First-principles data

With r²SCAN+rVV10, we obtain for Pt/Ir(111) (single adatom, 3% biaxial compression) a d_min(adatom–Ir) at the lowest-energy adsorption site of 2.56 Å, an adatom height at the lowest-energy site, relative to the outermost atom of the clean surface of 2.08 Å, a Bader charge at the preferred adsorption site of -0.13 e, a size of the adatom's Hirshfeld spin moment at its lowest-energy binding site of 0.00 μB and an energy cost of moving from the fcc to the hcp hollow of 0.090 eV.
With ωB97M-V/C-PCM//B3LYP-D4, we obtain for aqueous-phase rupture of the Ge–O linkage in Ge(OH)F2-OSiH3, a cluster mimicking the oxide on SiGe, by HF in the presence of H3O⁺ (3 further explicit waters, etchant at 1 mol/L, its parts already together, associative path) (remark: this method missed its lab check) a relative Gibbs energy of the pre-reactive complex (25 °C, separated reactants as zero) of 36.6 kJ mol⁻¹, a Gibbs free energy of the first intermediate (adduct) relative to the separated reactants at 25 °C of 27.6 kJ mol⁻¹, a G_rel of the second TS (H transfer and Ge–O bond formation, 25 °C, zero at the isolated reactants) of 31.7 kJ mol⁻¹, a second-intermediate free energy referenced to the free reactants (adduct, 25 °C) of -0.8 kJ mol⁻¹, a ΔG(INT3, adduct) vs. separated reactants at 25 °C of 5.8 kJ mol⁻¹ and a G_rel of the 4th TS (Ge–O bond-breaking step, 25 °C, separated reactants as reference) of 34.8 kJ mol⁻¹.
With DFT-r2SCAN, we obtain for interstitial Ir in a-SiCN:H with 21 at.% H (charge +3, mean over cells' lowest sites) (remark: the glass is a bond-switching model; the guest binds to a flaw of the glass in some cells) a Bader partial charge of iridium of -0.59 e and a total magnetic moment of 0.0 μB.
With ωB97M-V/SMD//B3LYP-D4, we obtain for the SiF3-NHSi(NH2)3 + HF reaction in water (Si–N bond breaking, silicon nitride cluster model) (3 further explicit waters, etchant at 1 mol/L, associative path) (remark: this method missed its lab check) an electronic energy of INT3 (adduct) relative to the separated reactants of -145.5 kJ mol⁻¹, a ΔE_elec of TS4 (Si–N cleavage) vs. separated reactants of -126.0 kJ mol⁻¹ and a product complex (PC) electronic energy relative to infinitely separated reactants of -141.9 kJ mol⁻¹.
With r²SCAN+rVV10, we obtain for vacancy-compensated Er-doped Pca2₁ ZrO2, Er on 6.25% of cation sites and vacancies on 1.56% of O sites ((001) film at -2% biaxial strain, one quasi-random Zr30Er2O63 cell, lowest unconstrained path found for polarization reversal in 32 formula units) (remark: 4f levels left out) a transition-state volume per cation of 33.29 Å³ and a computed electronic band gap (at the transition state) of 4.2 eV.
Calculations on vacancy-mediated Ca diffusion in Ti3SiC2 in No. 194 (on Si's site, paired with a vacancy of Si) with PBEsol on r²SCAN geometries (remark: the same calculation in r2SCAN missed its lab check) yield an activation energy of diffusion at a fixed vacancy concentration of 1.06 eV.
Calculations on an O atom (bonded to 4 In; 3.78 Å from the defect) at interstitial H (charge -1; as a hydroxyl; nearest metals In at 2.5 Å, In at 2.7 Å, In at 2.8 Å, In at 2.8 Å and In at 3.1 Å) in indium zinc oxide (amorphous, 1 In per 1 Zn) with HSE06 on r²SCAN geometries (remark: such values missed their lab check; a learned potential made the glass; it may ionize in a larger cell; metals trap two of the electrons, and in HSE06 such forms are almost never as stable as charge +1) yield a ¹⁷O quadrupolar coupling constant C_Q of -3.23 MHz.
Calculations on an O atom (bonded to 4 Zn at 1.91 to 2.01 Å) in amorphous In-Zn oxide (In:Zn = 2:1) (defect-free, quenched sample 8) with DFT-r2SCAN (remark: such values missed their lab check; a learned potential made the glass) yield a ¹⁷O quadrupolar coupling constant C_Q of 2.40 MHz and a quadrupole asymmetry parameter η of 0.80.
Calculations on vacancy-mediated Bi diffusion in RhAl in No. 221 (on Al's site, paired with a vacancy of Al) with PBEsol on r²SCAN geometries (remark: the same calculation in r2SCAN missed its lab check; an upper bound) yield an activation energy of diffusion at a fixed vacancy concentration of 1.41 eV.
With PBEsol on HSE06 geometries, we obtain for In on Hf's site next to Zr on Hf's site in monoclinic HfO2 in P21/c (charge +1, spin 1, about C1 symmetry, nucleus: Hf with 7 O at 2.07 to 2.19 Å, 3.71 Å from the atom with the most spin) a N↑ − N↓ in the atom's Voronoi cell of -0.013 electrons.
Calculations on a Si atom (bonded to 3 Si at 2.31 to 2.33 Å and 1 Ge at 2.37 Å; 4.0 Å from the defect's centre; 6.0 Å into the Si0.75Ge0.25 from the Si0.75Ge0.25/SiO2 interface at the channel's upper face) at C on Si's site with added H (charge 0; spin moment 1 μB; 3.1 Å into the Si0.75Ge0.25 from the Si0.75Ge0.25/SiO2 interface at the channel's upper face) in a stack of HfO2/SiO2 dielectric stack on the (001) surface of Si0.75Ge0.25 constrained in plane to the Si lattice constant with PBEsol ΔSCF on HSE06 geometries (remark: atoms' shifts narrowly missed their lab check; one small model of the interface; the alloy is an ordered stand-in; the frozen core made Si's shifts 12% too large in test molecules) yield a contribution of initial-state effects to the silicon 2p XPS shift compared with the same atom without the defect of -0.10 eV and a Si 2p ΔBE, final-state part (with defect minus without, same atom) of -0.01 eV.
With DFT-r2SCAN, we obtain for a Zn atom (bonded to 4 O; 2.81 Å from the defect) at an O vacancy (charge +2; the missing O was bonded to 1 Ga and 2 Zn; nearest metals Zn at 2.2 Å, Ga at 2.7 Å, Zn at 2.8 Å, Zn at 3.0 Å and Ga at 3.5 Å) in melt-quenched amorphous InGaZnO4 (quench rate 3 K/ps) (remark: such values missed their lab check; a learned potential made the glass; includes a lasting rearrangement of the glass) a C_Q(⁶⁷Zn) of -12.1 MHz and a quadrupole asymmetry parameter η of 0.84.
Calculations on a neutral Sc atom on Ga's site in GaN(000-1) with adsorbed H (H on three top atoms in four, 1.05 nm² cell) with r²SCAN+rVV10 yield a q_Bader(Sc), second atomic layer of 1.91 e, a q_Bader(Sc), fourth atomic layer of 1.91 e and a Bader charge of the Sc atom in the sixth atomic layer of 1.90 e.
With r²SCAN+rVV10//rev-vdW-DF2, we obtain for MoCpN(CO) adsorbed on Mo(110) precovered with 10.7 O per nm² (1.12 nm² cell) (remark: the same calculation in rev-vdW-DF2 missed its lab check on clean surfaces; the layer rearranges into a higher form than its reference, and a lower one may exist; the layer has a lower arrangement that the search missed) an E_f [Mo(s)/CH4(g)/H2O(g)/NH3(g)/H2(g) references] of 5.56 eV and a change in adsorption energy relative to the clean surface (positive = weaker binding) of 1.45 eV.
With RPBE on rescaled r²SCAN geometries, we obtain for an interstitial I atom in CoSi in No. 198 (most stable site, I takes a site of Si and pushes that atom out, I next to 6 Co and 7 Si, one Si atom moved from its own site to a site of Co, host Co displaced off the lattice sites, I taken from HI with release of H2) (remark: not checked against measurements; the small cell strains the interstitial, raising its energy) a solution energy without ZPE correction of 11.17 eV and an impurity solution energy after r2SCAN zero-point correction of 11.19 eV.
Calculations on the aqueous conversion of [Ce(C4H5NO4)(H2O)6]⁺ (tricapped trigonal prismatic, doublet, ligand bound by 1 amine N and 2 carboxyl O) to [Ce(C4H6NO4)(OH)(H2O)5]⁺ (square antiprismatic, doublet, ligand bound by 2 carboxyl O, protonated at amine N) (balanced by liquid water; ligand, in any protonation state: iminodiacetate) with PBE0-D3(BJ)/SMD//B3LYP-D4 with no outer waters (remark: not checked against measurements; a structure keeps a stray imaginary mode) yield a ΔG⦵ at 25 °C of 27.9 kJ mol⁻¹.
Calculations on Ag_i in amorphous Si3N4 (charge +1, mean over cells) with DFT-r2SCAN (remark: a learned potential made the glass) yield a Q_Bader(Ag) at the saddle point of the migration path of 0.46 e, a net spin moment at the transition state of migration of 0.0 μB, a nearest-neighbor distance of Ag at the transition state of migration of 2.15 Å and a network deformation energy of the glass in the activated state of the diffusion hop of 1.80 eV.
Calculations on substitutional Na on the Ga site in beta-Ga2O3 in No. 12 (on the Ga site with 6 O neighbours at a mean 2.00 Å, net spin 2 μB at charge +2 and 1 μB at charge +1) with DD-r²SCAN (remark: from an extrapolated curve; such barriers missed their lab check, and real ones can be far lower) yield a classical barrier to electron trapping by the defect in charge state +2, from configuration-coordinate curves of 1.43 eV.
With DFT-HSE06, we obtain for an As-vacancy–2F complex near the Al2O3/In0.5Ga0.5As(001) interface, In0.5Ga0.5As cation-terminated (2.0 Å into the In0.5Ga0.5As from interface 1, the upper cation-terminated (001) face of In0.5Ga0.5As against Al2O3) (remark: one site in one model) a net spin moment, q = -1 of 0.00 μB.
With DD-PBE0 on HSE06 geometries, we obtain for Ti on Si's site next to interstitial O in 4H-SiC in P63mc (4H polytype, charge -1, spin 1/2, on the quasi-cubic site of Si, about Cs symmetry, nucleus: O with 1 C at 1.40 Å, 1 Si at 1.62 Å and 1 Ti at 1.95 Å, part of the defect, 1.95 Å from the atom with the most spin) (remark: this charge is never the stable one; sensitive to the k-mesh) an isotropic hyperfine parameter a for ¹⁷O of -20.6 MHz, an axial component of the ¹⁷O hyperfine tensor, (A∥ − A_iso)/2 of -0.74 MHz, a nuclear quadrupole coupling constant of ¹⁷O of -7.06 MHz and a N↑ − N↓ in the atom's Voronoi cell of 0.007 electrons.
With RPBE on r²SCAN geometries, we obtain for dissolved Ti in ScAl in No. 221 (rich limits set by the pure elements or spontaneous vacancies, ignoring other compounds) (remark: the same calculation in r2SCAN missed its lab check; this route is in doubt) a Sc-rich equilibrium activation enthalpy of diffusion via V_Sc, with its most stable site as the zero of energy of 3.46 eV, an equilibrium activation energy for diffusion by the Al vacancy mechanism, relative to its most stable site (Sc-rich limit) of 3.02 eV, an equilibrium activation energy for diffusion by the Sc vacancy mechanism, relative to its most stable site (Al-rich limit) of 1.58 eV and an Al-rich equilibrium activation enthalpy of diffusion via V_Al, with its most stable site as the zero of energy of 4.59 eV.
With rev-vdW-DF2, we obtain for Mn diffusion along the coincidence interface of Cu(111) with two sheets of graphene (matched at 12:13 surface cells, rotated by 16.1°, graphene strained by -1.5% and -1.5%) (remark: the same calculation in r2SCAN missed its lab check; an idealized interface) an activation energy for migration of the Mn–vacancy pair on Cu sites along [-101] of 0.69 eV, an activation energy for migration of the Mn–vacancy pair on Cu sites along [1-21] of 0.69 eV, a Mn interstitial(cy) migration barrier along [-101] of 0.25 eV and a Mn interstitial(cy) migration barrier along [1-21] of 0.25 eV.
Calculations on an N atom (in C6H18HfN3; bonded to 2 C and Hf) of reacted Hf(NMe2)4 (split into C6H18HfN3 (on O and Ti) and C2H6N (on Ti)) on clean (110) face of TiO2 in the rutile structure (coverage 0.87 per nm²) with HSE06 ΔSCF on r²SCAN+rVV10 geometries (remark: its lab check passed, but had no case like this; other products may be lower) yield a N 1s core ionization energy (relative to the vacuum level of the surface with no adsorbate, calibrated using one experimental peak) of 403.85 eV.
With DFT-r2SCAN, we obtain for the 12 Zn atoms in amorphous In-Ga-Zn oxide (In:Ga:Zn = 1:4:1) (defect-free, quenched sample 4) (remark: not checked against measurements; a learned potential made the glass) a width (standard deviation) of the distribution of initial-state 1s shifts over zinc atoms of 0.27 eV, a most negative Zn 1s core-level binding-energy shift from the average (initial-state approximation) of -0.33 eV and a largest positive deviation of the initial-state Zn 1s core-electron binding energy (CEBE) from its mean over the atoms of 0.61 eV.
Calculations on substitutional Bi on the Zn site in ZnTe with r²SCAN+rVV10 yield a Bi–Zn nearest-neighbour bond length for charge -1 of 2.70 Å and a Bi dopant offset from the lattice site at q = -1 of 1.05 Å.
Calculations on near-interfacial Si-site C in the SiO2/4H-SiC(1-100) system (0.3 Å into the 4H-SiC from interface 2, at a site bonded to 3 C + 1 O) with DFT-HSE06 (remark: one site in one model) yield a net spin moment, q = +2 of 0.00 μB, a nearest-neighbor distance of the C atom, to C, charge state +2 of 1.277 Å and an atomic charge of C in the intrinsic atomic orbital basis, charge state +2 of 0.20 e.
Calculations on a neutral N atom on Ge's site in Ge(111)-H surface (1.25 nm² cell) with r²SCAN+rVV10 yield a bond-averaged d(N–host) for N in the surface atomic layer of 2.13 Å, a bond length averaged over all bonds from a second-atomic-layer N atom to the host lattice of 2.07 Å, a mean N–host bond distance with N in the 3rd atomic layer of 2.11 Å, an average N–host bond length in the fourth layer of 2.13 Å, a mean length of the N atom's bonds to the host (in the eighth atomic layer) of 2.14 Å and an average length of the N–host bonds at a top-layer site lacking its H of 1.97 Å.
Calculations on an adsorbed Co monomer on Au(111) stretched biaxially by 3% with r²SCAN+rVV10 yield a d_min(adatom–Au) at the lowest-energy adsorption site of 2.49 Å, an adatom height at the lowest-energy site, relative to the outermost atom of the clean surface of 1.57 Å, a Bader charge at the preferred adsorption site of 0.50 e, a size of the adatom's Hirshfeld spin moment at its lowest-energy binding site of 2.19 μB and an energy cost of moving from the fcc to the hcp hollow of 0.035 eV.
Calculations on a Ga atom (bonded to 4 O at 1.81 to 1.91 Å) (the higher in coupling of 2 such) in indium gallium oxide (amorphous, 1 In per 2 Ga) (defect-free, quenched sample 4) with HSE06 on r²SCAN geometries (remark: such values missed their lab check; a learned potential made the glass) yield a C_Q(⁷¹Ga) of 19.5 MHz.
With LAK on r²SCAN geometries, we obtain for an In atom (with a share of the trapped electrons; neighbours O at 2.12, 2.18, 2.18, 2.30 and 2.45 Å; nearest metal Ga at 3.12 Å; 2.07 Å from the defect) at an O vacancy (charge 0; the missing O was bonded to 2 In and 1 Ga; nearest metals In at 1.9 Å, In at 2.1 Å, Ga at 2.1 Å, In at 3.4 Å and In at 3.5 Å) in indium gallium oxide (amorphous, 3 In per 1 Ga) (remark: such values missed their lab check, which had only other elements; a learned potential made the glass; it may ionize in a larger cell) a C_Q (e²qQ/h) of ¹¹⁵In of -183 MHz and a quadrupole asymmetry parameter η of 0.51.
Calculations on the aqueous cleavage of the Mo-O bond of MoO2(OH)-OMoO2OH (a cluster model of MoO3) by acid hydrolysis with H3O⁺ (6 further explicit waters, etchant at 1 mol/L, hydrolysis) with PBE0-D3(BJ)/SMD//B3LYP-D4 (remark: this method missed its lab check; includes the metal's uptake of water; the metal may hold too few waters; forms with a further bridge, which can be much lower, were left out) yield a relative Gibbs energy of the pre-reactive complex (25 °C, separated reactants as zero) of 16.9 kJ mol⁻¹, a free energy barrier to Mo–O bond breaking measured from the isolated reactants at 25 °C of 52.0 kJ mol⁻¹ and a product-complex free energy at 25 °C, referenced to the free reactants of 45.9 kJ mol⁻¹.
With HSE06 on r²SCAN geometries, we obtain for an O atom (bonded to 2 In and 2 Ga; 2.84 Å from the defect) at an O vacancy with one H 3.4 Å away (charge -1; as H on metal; the missing O was bonded to 3 In and 1 Ga; the metals nearest to the vacant site are In at 1.5 Å, In at 2.0 Å, Ga at 2.2 Å, In at 3.3 Å and Ga at 3.6 Å) in indium gallium oxide (amorphous, 1 In per 1 Ga) (remark: such values missed their lab check; a learned potential made the glass; metals trap two of the electrons, and in HSE06 such forms are almost never as stable as charge +1) a ¹⁷O quadrupolar coupling constant C_Q of -2.44 MHz.